Calculated properties

Within ωB97M-V without VV10//ωB97X-D3(BJ), gaseous AlCl2(NEt2) (name: dichloro(diethylamido)aluminium) (remark: not checked against measurements) is found to have a mean static electronic polarizability of 16.2 Å³.

Within ωB97M-V without VV10//ωB97X-D3(BJ), gaseous SiCl3(NH3) (name: amminetrichlorosilicon) (remark: not checked against measurements) is found to have a mean static electronic polarizability of 13.0 Å³.

Within ωB97M-V without VV10//ωB97X-D3(BJ), gaseous FeBr(CO)3 (name: bromotricarbonyliron) (remark: not checked against measurements; a ground state's spin is unsure) is found to have a mean static electronic polarizability of 14.5 Å³.

Within ωB97M-V without VV10//ωB97X-D3(BJ), gaseous RhCp(C2H4)2 (name: (cyclopentadienyl)bis(ethylene)rhodium) (remark: not checked against measurements) is found to have a mean static electronic polarizability of 20.2 Å³.

Within ωB97M-V without VV10//ωB97X-D3(BJ), gaseous Ta(NtBu)Cl3 (name: (tert-butylimido)trichlorotantalum) (remark: not checked against measurements) is found to have a mean static electronic polarizability of 21.0 Å³.

Within ωB97M-V without VV10//ωB97X-D3(BJ), gaseous SOF4 (name: thionyl tetrafluoride) (remark: not checked against measurements) is found to have a mean static electronic polarizability of 4.49 Å³.

gaseous ZrCp(NH2) (name: amido(cyclopentadienyl)zirconium) was studied in ωB97M-V without VV10//ωB97X-D3(BJ) (remark: not checked against measurements), where its mean static electronic polarizability equals 19.2 Å³.

Within ωB97M-V without VV10//ωB97X-D3(BJ), gaseous IrF2 (name: iridium difluoride) (remark: not checked against measurements) is found to have a mean static electronic polarizability of 4.98 Å³.

Within ωB97M-V without VV10//ωB97X-D3(BJ), gaseous OsO2F2 (name: difluorodioxoosmium) (remark: not checked against measurements) is found to have a mean static electronic polarizability of 6.46 Å³.

Within ωB97M-V without VV10//ωB97X-D3(BJ), gaseous Ni(CO)3(OH2) (name: aquatricarbonylnickel) (remark: not checked against measurements) is found to have a mean static electronic polarizability of 12.2 Å³.

Within ωB97M-V without VV10//ωB97X-D3(BJ), gaseous Co2(CO)8 (name: dicobalt octacarbonyl) (remark: not checked against measurements) is found to have a mean static electronic polarizability of 26.2 Å³.

Within ωB97M-V without VV10//ωB97X-D3(BJ), gaseous ZnEt(iBu) (name: ethyl(isobutyl)zinc) (remark: not checked against measurements) is found to have a mean static electronic polarizability of 15.1 Å³.